formula, space group, case, theory, m_e* [m_0]
Ga2SeS, P2/m, "2D sheet, 1 layer", DFT-LDA, 0.19